Relaxed structures from a DFT study of interstitial H at the Cd core of the 30° Shockley partial in CdTe (F-43m)

They can include metastable forms and reference structures, such as a clean host or a free molecule. Learned potentials proposed many of the starting structures, and made any amorphous part.

The defect in the dipole's cell (Cd288HTe288, charge -1), relaxed in r2SCAN:
577
Lattice="24.8616 -22.7179 1.0841 23.4425 22.7179 -1.3517 0 0 18.5481" pbc="T T T"
Cd 33.179 11.871 -0.665
Cd 30.55 8.049 -0.557
Te 30.52 10.879 -0.558
Cd 17.087 11.747 -0.55
Te 27.887 7.089 -0.473
Cd 22.485 8 -0.462
Te 22.476 10.845 -0.49
Cd 25.153 11.802 -0.494
Te 17.126 14.606 -0.533
Te 25.171 14.641 -0.457
Cd 19.814 15.551 -0.459
Cd 27.849 15.612 -0.502
Te 19.883 18.4 -0.358
Te 27.895 18.446 -0.41
Cd 22.575 19.369 -0.35
Cd 25.514 0.47 -0.165
Cd 17.443 0.373 -0.067
Te 20.358 -4.253 0.126
Cd 23.017 -3.312 0.053
Cd 31.118 -3.334 0.072
Te 36.622 -4.189 0.159
Cd 36.604 -7.068 0.3
Cd 15.045 -3.25 0.347
Te 17.768 -8.04 0.35
Cd 12.418 -7.078 0.62
Cd 39.331 -3.388 0.623
Te 9.737 -8.032 0.737
Te 12.399 -4.281 0.696
Cd 7.133 -3.281 0.856
Te 47.623 -0.506 0.893
Te 39.625 -0.521 1.015
Te 7.233 -0.448 0.973
Cd 44.984 0.468 0.983
Cd 4.598 0.503 1.1
Te 4.87 3.337 1.336
Cd 7.592 4.258 1.341
Cd 39.957 4.374 1.35
Te 7.655 7.111 1.442
Te 39.927 7.18 1.423
Cd 37.242 0.761 1.52
Cd 10.373 7.985 1.549
Te 13.117 3.178 1.616
Te 37.253 3.516 1.622
Cd 34.54 8.129 1.619
Te 34.531 10.942 1.645
Cd 13.069 11.797 1.63
Te 15.761 7.035 1.726
Cd 15.775 4.168 1.778
Cd 31.939 4.292 1.824
Te 31.899 7.116 1.766
Cd 18.441 7.971 1.815
Cd 26.526 8.03 1.842
Te 18.444 10.828 1.777
Te 26.503 10.866 1.823
Cd 21.125 11.773 1.829
Cd 29.174 11.831 1.763
Te 29.181 14.661 1.808
Te 21.261 3.3 1.921
Te 29.308 3.296 1.934
Cd 23.927 4.24 1.944
Te 23.856 7.079 1.862
Te 21.155 14.621 1.861
Cd 23.838 15.58 1.869
Cd 26.58 19.4 1.92
Cd 13.597 0.306 1.989
Te 23.896 18.421 1.964
Te 34.859 -0.499 2.09
Cd 29.53 0.469 2.111
Te 18.865 -0.489 2.248
Te 26.877 -0.488 2.157
Cd 21.499 0.471 2.155
Te 24.387 -4.255 2.374
Te 32.503 -4.256 2.416
Cd 35.198 -3.355 2.449
Cd 27.058 -3.321 2.356
Te 21.724 -19.418 2.549
Cd 24.405 -18.444 2.464
Te 24.476 -15.606 2.542
Cd 27.162 -14.654 2.508
Te 27.182 -11.811 2.526
Cd 29.869 -10.878 2.537
Te 21.787 -8.029 2.544
Te 29.858 -8.029 2.486
Cd 24.459 -7.089 2.481
Cd 32.547 -7.115 2.536
Cd 19.007 -3.312 2.45
Cd 19.173 -14.623 2.636
Te 35.246 -11.863 2.613
Cd 21.824 -10.857 2.574
Te 37.944 -8.047 2.637
Te 16.371 -4.29 2.631
Te 19.148 -11.802 2.676
Cd 16.421 -7.101 2.677
Cd 13.774 -10.857 2.855
Te 13.754 -8.045 2.92
Cd 40.643 -7.155 2.861
Te 40.697 -4.292 2.951
Cd 43.41 -3.367 3.043
Cd 11.124 -3.279 3.042
Cd 8.41 -7.074 3.063
Te 8.439 -4.256 3.155
Te 11.189 -0.474 3.329
Te 43.6 -0.519 3.271
Cd 8.579 0.536 3.272
Cd 40.982 0.507 3.343
Te 3.278 -0.476 3.417
Cd 0.633 0.481 3.491
Te 8.948 3.347 3.666
Te 41.182 3.319 3.661
Cd 38.587 8.112 3.756
Cd 11.718 4.179 3.864
Cd 35.856 4.411 3.947
Te 11.701 7.047 3.891
Te 35.898 7.212 3.93
Cd 14.398 7.957 4.04
Te 14.406 10.831 3.963
Cd 33.178 11.878 3.969
Te 17.21 3.28 4.14
Te 19.817 7.065 4.147
Cd 30.539 8.064 4.083
Te 22.48 10.847 4.15
Te 30.518 10.891 4.078
Cd 17.09 11.768 4.089
Cd 25.158 11.801 4.147
Te 17.121 14.627 4.102
Cd 27.854 15.611 4.137
Te 33.277 3.327 4.155
Cd 19.88 4.218 4.233
Cd 27.947 4.258 4.24
Te 27.882 7.091 4.161
Cd 22.494 8.003 4.182
Te 25.176 14.64 4.182
Cd 19.813 15.56 4.179
Te 27.9 18.444 4.226
Te 25.294 3.299 4.274
Te 19.875 18.409 4.278
Cd 22.57 19.374 4.288
Cd 33.479 0.516 4.388
Te 14.903 -0.507 4.5
Te 22.86 -0.485 4.481
Te 30.862 -0.504 4.452
Cd 25.506 0.469 4.453
Cd 17.524 0.469 4.572
Cd 28.41 -18.441 4.747
Te 28.426 -4.26 4.688
Cd 23.024 -3.314 4.687
Cd 31.107 -3.34 4.719
Te 25.715 -19.401 4.78
Te 28.493 -15.596 4.824
Cd 25.834 -10.872 4.843
Te 25.811 -8.033 4.803
Cd 28.49 -7.103 4.798
Te 20.369 -4.264 4.767
Te 36.623 -4.202 4.816
Cd 20.425 -18.44 4.873
Cd 23.149 -14.652 4.864
Cd 31.193 -14.668 4.85
Te 23.155 -11.816 4.89
Te 31.217 -11.815 4.858
Cd 33.918 -10.91 4.933
Te 33.919 -8.041 4.865
Cd 20.433 -7.089 4.866
Cd 36.603 -7.083 4.942
Cd 15.027 -3.285 4.947
Te 20.469 -15.609 4.95
Cd 17.802 -10.866 5.003
Te 17.771 -8.048 4.991
Te 15.121 -11.792 5.164
Cd 12.421 -7.089 5.256
Cd 39.33 -3.375 5.272
Te 9.736 -8.025 5.374
Te 12.396 -4.283 5.355
Cd 7.139 -3.286 5.486
Te 47.578 -0.499 5.523
Te 7.258 -0.452 5.6
Te 39.597 -0.508 5.649
Cd 44.926 0.465 5.608
Cd 4.622 0.502 5.738
Cd 12.492 0.303 5.828
Te 4.884 3.335 5.975
Cd 7.611 4.251 6
Cd 39.947 4.366 6
Te 7.662 7.105 6.088
Te 39.922 7.174 6.065
Cd 37.217 0.761 6.23
Te 13.033 3.169 6.183
Cd 10.383 7.964 6.232
Te 37.239 3.517 6.257
Cd 34.532 8.138 6.252
Te 34.529 10.949 6.278
Cd 13.066 11.797 6.27
Cd 15.745 4.075 6.435
Te 15.737 6.972 6.368
Te 31.891 7.124 6.399
Te 18.434 10.811 6.409
Cd 29.176 11.826 6.408
Te 29.179 14.656 6.449
Cd 31.918 4.302 6.463
Te 23.863 7.076 6.503
Cd 18.408 7.948 6.454
Cd 26.533 8.025 6.486
Te 26.505 10.862 6.464
Cd 21.115 11.764 6.466
Te 21.152 14.614 6.494
Cd 23.834 15.578 6.504
Te 21.273 3.297 6.567
Te 29.29 3.297 6.565
Cd 23.938 4.237 6.592
Te 23.898 18.42 6.595
Cd 26.583 19.398 6.554
Te 34.833 -0.516 6.718
Cd 29.475 0.469 6.738
Te 26.835 -0.497 6.787
Cd 21.518 0.466 6.793
Te 18.882 -0.483 6.882
Te 24.379 -4.261 7.014
Cd 27.049 -3.328 6.996
Cd 24.392 -18.447 7.101
Cd 27.155 -14.657 7.143
Te 29.853 -8.034 7.122
Cd 24.453 -7.094 7.119
Te 32.494 -4.261 7.057
Cd 35.191 -3.371 7.109
Cd 18.993 -3.311 7.07
Te 21.709 -19.422 7.185
Te 24.469 -15.609 7.177
Te 27.177 -11.814 7.162
Cd 21.82 -10.861 7.214
Cd 29.864 -10.882 7.172
Te 21.781 -8.033 7.186
Cd 32.542 -7.119 7.172
Cd 19.167 -14.626 7.279
Te 35.248 -11.879 7.263
Te 19.145 -11.806 7.316
Te 37.944 -8.05 7.278
Cd 16.422 -7.085 7.307
Te 16.358 -4.279 7.261
Cd 13.774 -10.853 7.497
Cd 40.638 -7.142 7.501
Te 13.757 -8.042 7.56
Te 40.684 -4.28 7.6
Cd 8.407 -7.079 7.706
Cd 43.397 -3.361 7.681
Cd 11.084 -3.22 7.673
Te 8.425 -4.262 7.795
Te 43.565 -0.514 7.91
Cd 8.651 0.429 7.917
Te 3.275 -0.477 8.04
Cd 40.936 0.502 8.025
Cd 0.626 0.479 8.106
Te 11.239 -0.488 8.159
Te 8.931 3.284 8.316
Te 41.168 3.319 8.309
Cd 38.584 8.104 8.404
Cd 11.703 4.036 8.524
Te 11.71 6.952 8.545
Cd 35.831 4.426 8.579
Te 35.887 7.226 8.56
Te 14.4 10.82 8.598
Cd 33.18 11.869 8.611
Cd 14.379 7.945 8.665
Cd 30.549 8.05 8.736
Te 30.52 10.88 8.721
Cd 17.085 11.758 8.719
Te 17.122 14.618 8.729
Te 17.199 3.228 8.784
Te 33.253 3.334 8.779
Te 19.812 7.054 8.776
Te 27.888 7.084 8.806
Cd 22.488 7.998 8.816
Te 22.478 10.843 8.785
Cd 25.154 11.8 8.784
Te 25.172 14.639 8.819
Cd 19.812 15.558 8.811
Cd 27.85 15.611 8.774
Te 25.308 3.296 8.921
Cd 19.852 4.202 8.862
Cd 27.966 4.25 8.897
Te 19.878 18.406 8.905
Te 27.896 18.444 8.865
Cd 22.57 19.373 8.918
Te 14.864 -0.56 8.965
Cd 33.401 0.522 8.968
Te 22.861 -0.484 9.13
Te 30.798 -0.517 9.067
Cd 25.512 0.466 9.111
Cd 17.448 0.372 9.209
Te 28.415 -4.27 9.325
Cd 23.014 -3.315 9.326
Te 25.71 -19.404 9.412
Cd 28.406 -18.445 9.377
Te 25.805 -8.04 9.44
Cd 28.484 -7.111 9.436
Te 20.355 -4.256 9.399
Cd 31.097 -3.344 9.363
Cd 20.408 -18.445 9.512
Te 28.486 -15.6 9.458
Cd 23.144 -14.657 9.502
Cd 31.183 -14.666 9.482
Te 23.152 -11.821 9.528
Te 31.213 -11.814 9.494
Cd 25.831 -10.878 9.481
Te 33.917 -8.036 9.501
Cd 20.427 -7.081 9.505
Te 36.632 -4.208 9.456
Te 20.465 -15.613 9.589
Cd 17.798 -10.861 9.642
Cd 33.911 -10.898 9.563
Te 17.765 -8.042 9.625
Cd 36.604 -7.081 9.583
Cd 15.047 -3.251 9.622
Te 15.121 -11.796 9.802
Cd 12.418 -7.078 9.895
Cd 39.329 -3.304 9.919
Te 9.738 -8.034 10.012
Te 12.401 -4.282 9.97
Cd 7.135 -3.282 10.131
Te 47.593 -0.5 10.148
Te 7.234 -0.45 10.247
Cd 44.943 0.465 10.218
Te 39.496 -0.463 10.3
Cd 4.599 0.501 10.372
Te 4.872 3.335 10.611
Cd 7.593 4.256 10.616
Cd 39.895 4.343 10.651
Te 7.655 7.109 10.717
Te 39.921 7.16 10.706
Cd 10.372 7.984 10.824
Te 13.117 3.177 10.89
Te 37.202 3.515 10.851
Cd 34.539 8.125 10.903
Te 34.53 10.94 10.919
Cd 13.069 11.796 10.908
Te 15.761 7.035 11.001
Te 31.903 7.099 11.046
Te 18.443 10.83 11.043
Cd 29.176 11.829 11.044
Cd 15.776 4.167 11.052
Cd 31.969 4.268 11.15
Te 23.86 7.077 11.139
Cd 18.441 7.973 11.086
Cd 26.53 8.026 11.123
Te 26.505 10.863 11.1
Cd 21.123 11.776 11.1
Te 21.153 14.624 11.13
Te 29.181 14.66 11.085
Cd 23.835 15.583 11.14
Te 21.266 3.298 11.198
Te 29.321 3.292 11.218
Cd 23.932 4.236 11.227
Te 23.892 18.424 11.232
Cd 26.577 19.401 11.191
Te 34.69 -0.561 11.258
Cd 13.597 0.306 11.263
Cd 37.15 0.754 11.319
Te 26.861 -0.493 11.438
Cd 21.507 0.47 11.435
Cd 29.514 0.463 11.407
Te 18.87 -0.489 11.524
Te 24.379 -4.261 11.649
Cd 27.048 -3.326 11.633
Cd 24.387 -18.45 11.736
Te 32.473 -4.289 11.695
Cd 35.158 -3.354 11.715
Cd 19.009 -3.313 11.725
Te 21.706 -19.422 11.819
Te 24.468 -15.612 11.814
Cd 27.154 -14.663 11.782
Te 27.173 -11.821 11.8
Cd 29.861 -10.893 11.811
Te 21.782 -8.034 11.819
Te 29.843 -8.047 11.761
Cd 24.453 -7.094 11.756
Cd 32.531 -7.139 11.813
Cd 19.159 -14.631 11.917
Te 35.246 -11.866 11.888
Cd 21.818 -10.863 11.85
Te 37.946 -8.05 11.918
Te 16.372 -4.291 11.906
Te 19.144 -11.809 11.951
Cd 16.421 -7.101 11.953
Cd 13.773 -10.858 12.133
Cd 40.643 -7.147 12.128
Te 13.754 -8.045 12.195
Te 40.706 -4.291 12.211
Cd 8.411 -7.078 12.339
Cd 43.414 -3.357 12.314
Cd 11.124 -3.28 12.317
Te 8.44 -4.259 12.43
Te 43.616 -0.518 12.527
Cd 8.578 0.535 12.547
Te 11.188 -0.475 12.603
Cd 40.951 0.409 12.63
Te 3.269 -0.475 12.683
Cd 0.62 0.48 12.743
Te 8.947 3.345 12.942
Te 41.157 3.261 12.929
Cd 38.58 8.11 13.032
H 37.238 0.757 13.149
Cd 11.718 4.178 13.139
Cd 35.939 4.407 13.239
Te 11.7 7.046 13.166
Te 35.895 7.217 13.211
Te 14.406 10.83 13.24
Cd 33.182 11.871 13.248
Cd 14.397 7.956 13.315
Te 17.21 3.279 13.414
Te 33.346 3.277 13.43
Te 19.816 7.067 13.418
Te 27.891 7.085 13.44
Cd 30.553 8.052 13.364
Te 22.478 10.849 13.422
Te 30.522 10.881 13.356
Cd 17.091 11.763 13.358
Cd 25.155 11.804 13.42
Te 17.124 14.62 13.365
Cd 27.851 15.613 13.41
Cd 19.88 4.219 13.506
Cd 27.965 4.25 13.526
Cd 22.492 8.005 13.454
Te 25.172 14.643 13.454
Cd 19.812 15.56 13.451
Te 19.878 18.407 13.549
Te 27.896 18.446 13.498
Te 25.306 3.298 13.555
Cd 22.569 19.375 13.559
Te 30.852 -0.505 13.742
Cd 33.51 0.428 13.652
Cd 25.519 0.468 13.747
Te 14.903 -0.507 13.774
Te 22.869 -0.483 13.763
Cd 17.524 0.468 13.846
Te 25.71 -19.403 14.046
Cd 28.405 -18.442 14.018
Te 20.37 -4.263 14.043
Te 28.416 -4.267 13.962
Cd 23.025 -3.313 13.965
Cd 31.095 -3.335 13.994
Cd 20.377 -18.462 14.141
Te 28.492 -15.598 14.097
Cd 23.14 -14.662 14.138
Cd 31.192 -14.669 14.124
Te 31.218 -11.816 14.133
Cd 25.829 -10.878 14.118
Te 25.806 -8.039 14.078
Te 33.925 -8.041 14.138
Cd 20.434 -7.088 14.142
Cd 28.485 -7.108 14.073
Te 36.638 -4.178 14.071
Te 20.464 -15.626 14.222
Te 23.151 -11.824 14.165
Cd 33.92 -10.908 14.208
Cd 36.603 -7.053 14.211
Cd 15.028 -3.285 14.222
Cd 17.803 -10.865 14.279
Te 17.772 -8.047 14.266
Te 15.124 -11.791 14.439
Cd 12.421 -7.089 14.531
Cd 39.364 -3.372 14.545
Te 9.737 -8.03 14.65
Te 12.396 -4.283 14.63
Cd 7.136 -3.286 14.758
Te 47.596 -0.499 14.791
Te 7.25 -0.452 14.872
Cd 44.942 0.461 14.861
Te 39.771 -0.572 15.029
Cd 4.613 0.502 15.006
Cd 37.303 0.748 14.974
Cd 12.491 0.302 15.102
Te 4.881 3.335 15.247
Cd 39.935 4.357 15.249
Cd 7.608 4.251 15.273
Te 39.936 7.17 15.331
Te 7.66 7.105 15.362
Te 13.032 3.168 15.457
Cd 10.382 7.964 15.506
Cd 34.539 8.129 15.534
Cd 13.062 11.802 15.542
Te 37.266 3.492 15.562
Te 15.737 6.971 15.642
Te 34.532 10.943 15.558
Cd 15.743 4.074 15.709
Cd 31.975 4.264 15.709
Te 31.905 7.098 15.675
Cd 18.407 7.948 15.726
Te 18.433 10.81 15.682
Te 26.504 10.864 15.735
Cd 21.113 11.765 15.739
Cd 29.176 11.827 15.678
Te 29.177 14.657 15.721
Te 21.272 3.299 15.84
Te 29.326 3.298 15.847
Te 23.862 7.079 15.775
Cd 26.533 8.027 15.755
Te 21.15 14.615 15.767
Cd 23.832 15.579 15.777
Cd 26.581 19.4 15.829
Cd 23.937 4.239 15.863
Te 23.895 18.421 15.869
Te 34.955 -0.451 15.99
Cd 29.516 0.469 16.045
Te 26.866 -0.489 16.079
Cd 21.517 0.469 16.068
Te 18.881 -0.482 16.156
Te 24.385 -4.256 16.291
Te 32.513 -4.248 16.318
Cd 18.993 -3.31 16.345
Cd 27.055 -3.322 16.272
Cd 35.194 -3.285 16.335
Te 21.706 -19.423 16.446
Cd 24.386 -18.448 16.368
Te 24.471 -15.609 16.449
Cd 27.156 -14.655 16.415
Te 27.18 -11.812 16.435
Cd 29.867 -10.876 16.444
Te 29.861 -8.027 16.395
Cd 24.457 -7.09 16.394
Cd 32.549 -7.104 16.438
Cd 19.173 -14.625 16.548
Te 35.247 -11.879 16.538
Cd 21.824 -10.858 16.488
Te 21.786 -8.03 16.461
Te 37.942 -8.045 16.548
Te 16.359 -4.278 16.535
Te 19.151 -11.804 16.59
Cd 16.422 -7.084 16.581
Cd 13.774 -10.852 16.768
Te 13.757 -8.041 16.834
Cd 40.647 -7.177 16.777
Te 40.711 -4.324 16.871
Cd 11.082 -3.22 16.946
Cd 8.406 -7.079 16.978
Cd 43.409 -3.369 16.959
Te 8.423 -4.262 17.068
Te 43.669 -0.529 17.206
Cd 8.646 0.429 17.188
Te 3.276 -0.475 17.315
Cd 41.067 0.519 17.31
Te 11.234 -0.488 17.432
Cd 0.626 0.481 17.381
Te 8.929 3.284 17.589
Te 41.197 3.333 17.569
Cd 38.591 8.108 17.655
Cd 11.701 4.035 17.797
Cd 35.873 4.411 17.848
Te 11.709 6.952 17.819
Te 35.902 7.214 17.844
Cd 14.378 7.945 17.938
Te 14.399 10.819 17.87
Te 19.81 7.056 18.049
Te 17.196 3.229 18.057
Te 33.292 3.327 18.067
Cd 19.849 4.204 18.133
Te 14.86 -0.56 18.237
Te 25.308 3.3 18.19
Cd 27.966 4.256 18.152
Cd 33.526 0.511 18.259
Te 22.864 -0.481 18.404
Te 30.898 -0.498 18.362
Cd 28.405 -18.443 18.649
Te 28.435 -4.256 18.598
Te 25.708 -19.401 18.681
Te 28.487 -15.597 18.732
Te 25.817 -8.03 18.714
Cd 28.496 -7.099 18.707
Cd 20.435 -18.438 18.782
Cd 31.183 -14.661 18.756
Cd 23.156 -14.649 18.775
Te 23.161 -11.814 18.802
Te 31.215 -11.809 18.767
Cd 25.84 -10.869 18.755
Cd 33.912 -10.89 18.837
Te 33.919 -8.027 18.771
Cd 20.429 -7.079 18.779
Te 20.479 -15.606 18.86
Cd 17.802 -10.859 18.912
Te 15.124 -11.793 19.073
